DFT results

Formula; Space group; System; measured; Method; Remark; Result
Sr2Zn3O5; Immm; -; -; DFT-PBEsol; -; minimum optical phonon frequency ω_min at the Γ point (imaginary modes negative) -65.54 1/cm
Sr2Pb3GeSb3As; Cm; -; -; DFT-r2SCAN; -; calculated band-gap energy 0.2 eV
magnesium orthotitanate; P-3m1; -; -; DFT-PBEsol; -; calculated band-gap energy 4.4 eV
ordered Mg0.2Hg0.4Cd0.4S; Imm2; -; -; DFT-HSE06; -; calculated band-gap energy 1.5 eV
ordered HgS0.5Se0.5; I-42d; -; -; r²SCANh; -; volume per atom 28 Å3/atom
ordered Sn0.375Ge0.625; R3m; -; -; DFT-PBEsol; "metallic, and in good metals electrons carry most of the heat; the lattice part leaves out scattering by electrons, so may be too high"; "minimum optical phonon frequency ω_min at the Γ point (imaginary modes negative) 30.68 1/cm; average lattice thermal conductivity at 300 K 5.820 W m⁻¹ K⁻¹; in-plane (⊥ c) lattice thermal conductivity at 300 K 7.011 W m⁻¹ K⁻¹; κL along the c axis at 300 K 3.437 W m⁻¹ K⁻¹; κl,avg (300 K, no isotope scattering) 6.115 W m⁻¹ K⁻¹"
1T-hafnium disulphide; -; -; band gap = 1.9 eV; HSE06+D3(BJ); -; calculated band-gap energy 1.5 eV
PtNi3Se6; R3; -; -; TM; -; volume per atom 18 Å3/atom
ordered Hf0.5Ti0.5SSe; P3m1; -; -; DFT-HSE06; -; calculated band-gap energy 0.8 eV
In3Ga3AlP7; R3m; -; -; DFT-r2SCAN; without LO-TO splitting; highest phonon wavenumber at q = 0 (without LO–TO splitting) 454 1/cm
zinc blende aluminium phosphide; F-43m; biaxially strained by +1.5% in the (111) plane; unstrained AlP (cubic, F-43m): band gap = 2.42 eV; DFT-PBEsol; -; calculated band-gap energy 1.4 eV
SrRh3Sn2; P6mm; on the lattice of CaRh3Sn2; -; DFT-r2SCAN; -; "D(E) averaged from about 0.2 eV below to about 0.2 eV above EF 0.469 states/eV per atom; directionally averaged bare plasma frequency 4.642 eV; ab-plane unscreened plasma frequency 2.741 eV; intraband plasma energy for polarisation parallel to the c axis 7.043 eV; ρ0λ averaged over transport directions 14.88 10⁻¹⁶ Ω m²; ρλ perpendicular to the c-axis 32.01 10⁻¹⁶ Ω m²"